rhombohedral TiBaO₃, lithium in an interstitial position (Liᵢ) by DD-RSH-CAM (remark: a lower state may be missing; a further charge may be stable; this method missed its lab check) → q_max (stable charge states) 1 e, minimum stable charge state 0.00 e
luzonite AlGa₃As₄, cadmium-for-aluminum substitution (Cd(Al)), chemically ordered alloy by DD-RSH-CAM (remark: this method missed its lab check) → q_max (stable charge states) 0.00 e, minimum stable charge state -1 e